compound & theory & remark & result \\
\hline
a-SiO1.45N0.36/GaN & r2SCAN meta-GGA & a learned potential made the glass & insulator density 2.407 g cm⁻³; insulator ε∞ 2.474 \\
Y5Si3 on Si(001), with segregated Be & r2SCAN meta-GGA & - & interface energy E_int 0.35 J/m2 \\